{"formula": "PtNiO2", "sg": "R-3m", "xc": "SCAN", "remark": "not the ground state; doubtful", "average electron speed at the Fermi level [10⁵ m/s]": 4.771}
{"formula": "PbVCSn", "sg": "Pmm2", "xc": "PBE+D3(BJ)", "remark": "doubtful", "average electron speed at the Fermi level [10⁵ m/s]": 3.047}
{"formula": "B1 TiC", "xc": "GGA-PBEsol", "remark": "doubtful", "average electron speed at the Fermi level [10⁵ m/s]": 5.636}
{"formula": "L12-ordered Cu3Ag", "case": "(001) in-plane biaxial strain of +2%", "xc": "TPSS", "average electron speed at the Fermi level [10⁵ m/s]": 8.655, "energy relative to the unstrained structure [meV per atom]": 2.593, "average of the two in-plane principal stresses (tension taken as positive) [GPa]": 2.188}
{"formula": "HfN", "sg": "P63/mmc", "case": "+3.6% strain applied along the [0001] axis", "xc": "r²SCAN", "remark": "doubtful", "average electron speed at the Fermi level [10⁵ m/s]": 5.155}
{"formula": "Mo3Ni", "sg": "Pm-3m", "case": "on the lattice of Fe3Ni", "xc": "PW91", "average electron speed at the Fermi level [10⁵ m/s]": 7.842, "largest single-site spin moment (m_max) [μ_B]": 0.000}
{"formula": "Se", "sg": "Pm-3m", "case": "(001) in-plane biaxial strain of +3.6%", "xc": "GGA-PBE", "remark": "doubtful", "average electron speed at the Fermi level [10⁵ m/s]": 14.07, "energy relative to the unstrained structure [meV per atom]": 25.04}
{"formula": "Mn2PBr", "sg": "R3m", "xc": "rev-vdW-DF2", "average electron speed at the Fermi level [10⁵ m/s]": 2.034, "largest single-site spin moment (m_max) [μ_B]": 3.464}